Computed values

With r2SCAN, we obtain for Hf₂Zr₂O(111) surface (space group C2/m) a workfunction of 3.8 eV.

With r2SCAN+rVV10, we obtain for hcp Cd(10-13) surface a workfunction of 4.1 eV. In the lab, Cd (hexagonal close-packed, P63/mmc) shows a work function of 4.07 eV (photoelectric).

With r2SCAN, we obtain for PrPdIn₅(113) surface (space group P4/mmm) a workfunction of 3.9 eV.

With r2SCAN, we obtain for the (20-21) surface of Ni3GaSn2 (space group P6/mmm) (no spin) a workfunction of 4.7 eV.

With r2SCAN, we obtain for Sc₁₂Ni₅Al(110) surface (space group Immm) (no spin) a workfunction of 3.5 eV.

Calculations on Ca₂Au₃As(021) surface (space group Cmce) with r2SCAN yield a workfunction of 4.0 eV.

With r2SCAN, we obtain for Zr₄N₃(201) surface (space group C2/m) a workfunction of 3.3 eV.

With r2SCAN, we obtain for SrNi₂Si₂N(213) surface (space group I4/mmm) (no spin) a workfunction of 3.3 eV.

With r2SCAN, we obtain for the (10-12) surface of Ca2La3Ge3 (space group P63/mcm) a workfunction of 3.1 eV.

Calculations on the (010) surface of RuMo17N36 (space group Cm) with r2SCAN yield a workfunction of 4.4 eV.

Calculations on Zr₃Al(10-10) surface (space group P6₃/mmc) with r2SCAN yield a workfunction of 3.3 eV.

Calculations on Sc₄Se₃S₂(201) surface (space group C2/m) with r2SCAN yield a workfunction of 3.8 eV.

Calculations on HfMoTc(013) surface (space group Imma) with r2SCAN yield a workfunction of 4.0 eV.

Calculations on TiTa₅C₆(131) surface (space group C2/m) with r2SCAN yield a workfunction of 3.5 eV.

With r2SCAN, we obtain for the (21-31) surface of La3RhO6 (space group R-3) a workfunction of 3.8 eV.

With r2SCAN, we obtain for μ-Ta₆Fe₇(20-25) surface a workfunction of 4.3 eV.

With r2SCAN, we obtain for the (113) surface of CeZnGeO (space group P4/nmm) a workfunction of 3.4 eV.

With r2SCAN, we obtain for Zr₂Zn₃Al(01-12) surface (space group R-3m) a workfunction of 3.8 eV.

With r2SCAN, we obtain for the (110) surface of Y12Pd5In (space group Immm) a workfunction of 3.4 eV.

With r2SCAN+rVV10, we obtain for Nb₅Se₂(001) surface (space group I4/mmm) a workfunction of 4.1 eV.

Calculations on LaNiAg(111) surface (space group Cmcm) (no spin) with r2SCAN yield a workfunction of 3.0 eV.

With r2SCAN, we obtain for TbY₂Pd(021) surface (space group Pnma) a workfunction of 3.2 eV.

Calculations on the (10-10) surface of Fe3GaAl2 (space group P63/mmc) with r2SCAN yield a workfunction of 4.4 eV.

With RPBE, we obtain for the (110) surface of Re2Al (space group I4/mmm) a workfunction of 4.6 eV.

With r2SCAN, we obtain for the (11-26) surface of Sc3Ni2 (space group R-3) (no spin) a workfunction of 3.5 eV.

With r2SCAN, we obtain for B20 FeGe(110) surface a workfunction of 4.9 eV.

Calculations on Ti₃Ir₃Al₂(11-20) surface (space group R3m) with PBEsol yield a workfunction of 4.5 eV.

With r2SCAN, we obtain for CuRu₂O₆(10-10) surface (space group P321) a workfunction of 6.0 eV.

Calculations on the (100) surface of rock-salt ZrC (space group Fm-3m) with LDA yield a workfunction of 4.4 eV. Measurements on ZrC (Fm-3m) find a work function of 3.9 eV.

With r2SCAN+rVV10, we obtain for Sc₂GeS(100) surface (space group I4₁/amd) a workfunction of 4.1 eV.

Calculations on La₅Te₅S₂(101) surface (space group C2/m) with r2SCAN+rVV10 yield a workfunction of 3.9 eV.

Calculations on EuZn₅(11-21) surface (space group P6/mmm) with r2SCAN+rVV10 yield a workfunction of 3.8 eV.